DFT results

NbSTe (No. 187) by r²SCAN+D3(BJ) → lattice constant a 3.463 Å, lattice constant c 13.14 Å, density 6.148 g/cm³, mean distance to the nearest neighbour 2.639 Å, shortest distance from Nb to its first shell of neighbours 2.504 Å, longest distance from Nb to its first shell of neighbours 2.775 Å